Computed values

Ba-doped SrTiO3 perovskite (1 Ba replacing Sr per 4 f.u.), (110) film clamped to the lattice of SrRuO3, space group Pmm2, pseudocubic axes a ≤ b, single domain at 0 K and fixed strain | LDA (remark: the same calculation in r2SCAN+rVV10 missed its lab check; functionals disagree over twofold along one direction; functionals give different space groups; for one orientation of the dopants; the cell is polar, so this may be a frozen ferroelectric's response; omits the quantum motion that keeps real SrTiO3 non-polar) | mean static dielectric constant ε0 431 | static εr perpendicular to the film surface 266 | εs along a 337 | static κ along the b axis 337 | static relative permittivity along the c axis 620
O-deficient Si-doped monoclinic ZrO2 (P21/c), 3.12% of cations replaced by Si and 3.12% of O sites vacant without charge compensation, fully relaxed, single Zr31SiO62 SQS | PBEsol (remark: not checked against measurements) | εr^S (static, mean) 21.3 | mean high-frequency relative permittivity 5.84 | smallest principal component of the clamped static dielectric tensor 18.3 | intermediate principal clamped static permittivity ε^S 21.4 | largest eigenvalue of the static dielectric tensor at fixed strain 24.3